DFT results

HSE06 gives the (001) face of Sr4IrPd (space group C2/c) (6.4 Å slab) (remark: doubtful: it includes the strain energy of another functional's geometry) a surface energy σ of 0.33 J/m^2.
HSE06 gives the (110) face of Zr4NbZn5 (space group P4/mmm) (7.1 Å slab) (remark: doubtful: it includes the strain energy of another functional's geometry) a surface energy σ of 1.83 J/m^2.
r2SCAN predicts that the (001) face of Fe3Co2 (space group I4/mmm) (14.1 Å slab) (remark: doubtful: it includes the strain energy of another functional's geometry) has a surface energy σ of 2.82 J/m^2.
MACE-MPA-0 (machine-learned potential) predicts that the (100) face of BaLaBi (space group I4/mmm) (4.9 Å slab) has a surface energy σ of 0.48 J/m^2.
PBEsol predicts that the (10-10) face of Hf4In2BN (space group P-3m1) (14.4 Å slab) has a surface energy σ of 2.37 J/m^2.
LDA predicts that the (11-20) face of Ti4C3Bi (space group R-3m) (6.3 Å slab) (remark: doubtful: it includes the strain energy of another functional's geometry) has a surface energy σ of 2.69 J/m^2.
HSE06 predicts that the (100) face of CaMgGe (space group Pnma) (11.1 Å slab) has a surface energy σ of 0.86 J/m^2.
r2SCAN gives the (100) face of Sc3SnO (space group P4/mbm) (6.2 Å slab) a surface energy σ of 1.29 J/m^2.